triclinic NaSi3BO8 [No. 2] was studied in r2SCAN0, where its rigidity modulus μ of the isotropic aggregate equals 52.7 GPa, its polycrystalline elastic modulus E equals 129 GPa, its aggregate Poisson's ratio equals 0.226, its second-order elastic constant C11 equals 240 GPa, its second-order elastic constant C12 equals 13.4 GPa and its second-order elastic constant C13 equals 52.4 GPa.